Calculations on Y4CdAuZn2 (Pmm2) with SOGGA yield a calculated band gap of 0.0 eV.